Calculated properties

PBEsol predicts that La3Pb (space group Pm-3m) (remark: doubtful) has a Fermi velocity averaged over the Fermi surface of 3.180 10⁵ m/s.
PBEsol+SOC gives Bi (bismuth) (space group Fm-3m) a Fermi velocity averaged over the Fermi surface of 11.69 10⁵ m/s.
r²SCAN predicts that Ti2MnIr (space group P4/mmm) has a Fermi velocity averaged over the Fermi surface of 4.080 10⁵ m/s.
LDA predicts that B2 IrAl (space group Pm-3m) has a Fermi velocity averaged over the Fermi surface of 4.012 10⁵ m/s, a VRH shear modulus G of 102.2 GPa, an E_Hill of 271.0 GPa, a single-crystal elastic constant C11 of 344.4 GPa, a single-crystal elastic constant C12 of 217.3 GPa and a single-crystal elastic constant C44 of 140.5 GPa.